Ca2GaNbO6 [C2/m], holes in the valence band by r2SCAN with spin–orbit coupling -> peak thermoelectric power factor per relaxation time at 300 K 11 ×10¹⁰ W/(m K² s), peak thermoelectric power factor per relaxation time at 600 K 28 ×10¹⁰ W/(m K² s), peak thermoelectric power factor per relaxation time at 900 K 42 ×10¹⁰ W/(m K² s)
BaNbVO6 [P3] by r²SCAN -> second-order elastic constant C11 189 GPa, second-order elastic constant C12 91.4 GPa, second-order elastic constant C13 48.5 GPa, second-order elastic constant C33 97.3 GPa, second-order elastic constant C44 32.8 GPa, second-order elastic constant C14 -5.8 GPa